First-principles data

| crystal | case | theory | remark | core-level Ir 4f7/2 binding energy (from the Fermi level, calibrated to one measured line) [eV] | core-level Ir 4f7/2 binding-energy shift (relative to the substrate's own line) [eV] |
|---|---|---|---|---|---|
| bare Ir(111) slab | surface Ir atom (bonded to 9 Ir, and to Ga of the adsorbate; level with the adsorbate-free surface's top heavy atom) beside intact adsorbed GaCl3, θ = 0.98 nm⁻² | PBEsol ΔSCF on r2SCAN+rVV10 geometries | its lab check passed, but had no case like this; at best metastable, as a reacted form is lower | 60.43 | -0.38 |